vdW-DF-C09 gives NbCdI4 (C2/m) (remark: doubtful: the cells may be in different spin or electronic states, so their differences needn't come from the stated change) a formation energy of -0.8 eV per atom. r2SCAN predicts that Sc5Ag4Sn (P4/mmm) (with the lattice vectors of Sc5Ag4Al) has a bulk modulus of 98 GPa. WC predicts that KCrTeO6 (P312) (under 5 GPa) has a net magnetic moment of 0.1 μB per atom. HSE06 gives lanthanum ferrite (R-3c) (AFM ↑↓↑↓) a net magnetic moment of 0.0 μB per atom. Experimentally, LaFeO3 (orthorhombic perovskite, Pnma) has a saturation moment per atom of 0.0088 μB (single crystal, in a saturating field, weak ferromagnetic moment of canted antiferromagnet). r2SCAN predicts that Y3Cu3SeS5 (P31m) has a formation energy of -1.6 eV per atom. r2SCAN gives BaPbRu2O6 (P3m1) a lattice constant a of 5.779 Å, a lattice constant c of 5.104 Å, a density of 7.229 g/cm³ and a mean distance to the nearest neighbour of 2.094 Å. rSCAN gives VTa2TiN4 (P3m1) (with the lattice vectors of VRu2TiN4) a density of states within about 0.2 eV of the Fermi level of 0.406 states/eV per atom. SevenNet-0 (machine-learned potential) predicts that ZrRuCo4 (F-43m) (-1% equibiaxial strain in (001)) has a volume of 13 Å³ per atom.